Calculated properties

1. 3C-silicon carbide (F-43m), point defect Na_i, charge state +1, free-carrier scattering neglected, defect concentration 1 × 10²⁰ cm⁻³: HSE06 (partly with r2SCAN force constants) + T-matrix and Boltzmann transport (remark: the same calculation in r2SCAN missed its lab check on dopants that give free carriers; the defect's scattering is probably a little low; may not be converged in the phonon mesh) κL at 200 K 448 W m-1 K-1, κL at 400 K 216 W m-1 K-1, κL at 600 K 148 W m-1 K-1